When In₄Sb₃N (#215) is calculated with DFT (PBEsol), the volume is 28.7 Å³/atom.